Calculated properties

1. ScCuCr2S4 in P4/mmm: PBEsol theoretical band gap 0.0 eV
2. HfRhGe in P-62m, at 6 GPa: PBE theoretical band gap 0.0 eV
3. Cd5S3Se2 in R3m: revTPSS theoretical band gap 0.9 eV
4. InGaAs2 in Cm: LDA theoretical band gap 0.0 eV; vs observed: Ga0.5In0.5As (alloy): band gap = 0.8 eV (polycrystal, 100 K, direct, n = 5e16 to 2.5e18 cm-3, photoconductivity)